| formula | case | theory | remark | r(Zr_attacked–O_leaving) [angstrom] | d(Zr–Cl) between the attacked atom and the Cl from the molecule [angstrom] | internuclear distance r from the transferred H to the Cl of the attacking molecule [angstrom] | distance between the leaving-group oxygen and the transferring hydrogen [angstrom] |
|---|---|---|---|---|---|---|---|
| a-ZrO2 | reaction Zr-O + HCl → Zr-Cl + H-O of one molecule with one Zr-O bond, after reaction at a single typical 2.05 Å bond, target Zr originally 7-fold coordinated by O, leaving O 3-fold by Zr at 98° and 140° to the bond | r2SCAN+rVV10 | a learned potential made the glass; other bonds change too; the molecule falls apart with no barrier; the attacked bond doesn't fully break | 2.22 | 2.60 | 2.55 | 1.00 |